1. silicon-I, Au-In pair (Au_Si–In_Si), spin-1/2 center with charge +1, near-Cs symmetry: DD-PBE0 on HSE06 geometries combined contribution of all gold atoms to the net spin magnetisation 0.12 electrons, combined contribution of all indium atoms to the net spin magnetisation 0.01 electrons, combined contribution of all silicon atoms to the net spin magnetisation 0.86 electrons